Computed values

Ti₂HfO₅ (space group Cm, no. 8)
functional: PBE
remark: doubtful: it includes the strain energy of another functional's geometry
heat of formation: -3.05 eV per atom

TbIn₂Ga (space group Fm3̄m, no. 225)
functional: PBEsol
atomic volume: 23.6 A^3/atom

CuFeAsO₄ (space group Pnma, no. 62)
functional: PBE+U
atomic volume: 12.5 A^3/atom

LiCaGa (space group P-6m2)
functional: PET-OMat-S (machine-learned potential)
atomic volume: 23.5 A^3/atom